{"formula": "reduced-density amorphous SiO2", "case": "one HF molecule, at the migration bottleneck of one glass model, inside a ring with 9 Si and 9 O members, centred 2.56 Å from the nearest atom before gas insertion, tightest contact 2.08 Å from guest H to host O", "xc": "rev-vdW-DF2 on r²SCAN+rVV10 geometries", "remark": "not checked against measurements; the glass is a bond-switching model; a lower path may be missing", "activation energy of permeability (peak of the lowest-barrier path across the glass, gas-phase reference) [eV]": -0.10, "migration barrier from the lowest-energy site to the highest saddle point on the most favorable path through the glass [eV]": 0.32}